| crystal | space group | case | theory | remark | result |
|---|---|---|---|---|---|
| BaCa4Zn | No. 123 | neutral interstitial B atom, 24-atom supercell | HSE06 | - | density of states within about 0.4 eV of the Fermi energy 0.877 states/eV per atom |
| PtAlO4 | No. 109 | neutral missing Pt atom, 24-atom supercell | PBEsol | - | density of states within about 0.4 eV of the Fermi energy 0.651 states/eV per atom |
| Ce2YCd9 | No. 71 | - | r2SCAN | - | density of states within about 0.4 eV of the Fermi energy 0.536 states/eV per atom; spin polarisation near the Fermi level 37.66 %; maximum local spin moment 0.997 μB |
| Ti3TaAl8 | No. 38 | Nb atom occupying a Ti lattice site (site 1 of 3), sublattice concentration 1/9 | N12 | - | density of states within about 0.4 eV of the Fermi energy 0.438 states/eV per atom |
| TiAl3-type Pd3In | No. 139 | Lu atom occupying a Pd lattice site (site 1 of 2), x_Lu = 16.7% | HSE06 | - | density of states within about 0.4 eV of the Fermi energy 0.311 states/eV per atom |
| YbHg | No. 221 | Lu atom occupying an Yb lattice site, sublattice concentration 1/16 | r2SCAN | doubtful: the average over energy may be far from the value at the Fermi level itself, and can even change the other way | density of states within about 0.4 eV of the Fermi energy 4.774 states/eV per atom |
| La4AsTe7 | No. 115 | neutral missing Te atom (site 3 of 5), 24-atom supercell | HSE06 | doubtful | density of states within about 0.4 eV of the Fermi energy 0.129 states/eV per atom |
| ZrTiMoPd | F-43m | neutral Ti vacancy, 32-atom cell | PBEsol | - | density of states within about 0.4 eV of the Fermi energy 0.698 states/eV per atom |
| VRh7 | Fm-3m | neutral Rh-on-V antisite, 32-atom cell | r²SCAN+SOC | - | density of states within about 0.4 eV of the Fermi energy 1.119 states/eV per atom |
| Ca3Ni4Si4 | No. 217 | neutral Si on the Ni site, 33-atom supercell | HSEsol | - | density of states within about 0.4 eV of the Fermi energy 0.345 states/eV per atom |
| SnGe5 | P21/m | Si substituting for Sn, 1 in 8 | PBEsol | - | density of states within about 0.4 eV of the Fermi energy 0.076 states/eV per atom |
| CaScAu4Al2 | No. 166 | neutral missing Ca atom, 32-atom supercell | MN15-L | - | density of states within about 0.4 eV of the Fermi energy 0.443 states/eV per atom |
| TiCo2Ni3Al4 | P4mm | - | HSE06 | - | density of states within about 0.4 eV of the Fermi energy 0.405 states/eV per atom |
| Sr3InO | Pm-3m | - | PBEsol | - | density of states within about 0.4 eV of the Fermi energy 0.666 states/eV per atom |
| Mg6Ag5Sn | No. 71 | Sb atom occupying a Sn lattice site, sublattice concentration 1/4 | PBEsol | - | density of states within about 0.4 eV of the Fermi energy 0.277 states/eV per atom |
| HfZr5FeNi | Fmm2 | - | SOGGA | - | density of states within about 0.4 eV of the Fermi energy 1.068 states/eV per atom; spin polarisation near the Fermi level -2.27 %; maximum local spin moment 0.463 μB |
| fluorite-type PtSn2 | Fm-3m | Mn substituting for Sn, 1 in 16 | r2SCAN | - | density of states within about 0.4 eV of the Fermi energy 0.298 states/eV per atom; spin polarisation near the Fermi level 2.39 %; net spin magnetization integrated over the cell 4.565 μB; maximum local spin moment 4.277 μB |
| NbSe2 | No. 194 | Zn atom occupying a Nb lattice site (site 1 of 2), sublattice concentration 1/12 | rVV10 | - | density of states within about 0.4 eV of the Fermi energy 0.634 states/eV per atom |
| Ge9Si2C | No. 156 | neutral missing Ge atom (site 7 of 9), 48-atom supercell | r²SCAN+rVV10 | - | density of states within about 0.4 eV of the Fermi energy 0.112 states/eV per atom |
| Zr2Pd3Te10 | P-1 | - | HSE06+D3(BJ) | doubtful: the average over energy may be far from the value at the Fermi level itself, and can even change the other way | density of states within about 0.4 eV of the Fermi energy 0.356 states/eV per atom |
| Hf2Ir2CoNiGa2 | P-4m2 | - | PBEsol | - | density of states within about 0.4 eV of the Fermi energy 0.536 states/eV per atom; spin polarisation near the Fermi level 8.75 %; maximum local spin moment 1.027 μB |
| Ti4AlCN2 | No. 194 | P atom occupying a N lattice site, x_P = 25% | LDA | - | density of states within about 0.4 eV of the Fermi energy 0.444 states/eV per atom |
| Lu2Sc2In2O | No. 69 | - | r2SCAN | - | density of states within about 0.4 eV of the Fermi energy 0.401 states/eV per atom |
| ScAg4 | No. 87 | Pb atom occupying an Ag lattice site, x_Pb = 4.17% | LDA | - | density of states within about 0.4 eV of the Fermi energy 0.324 states/eV per atom |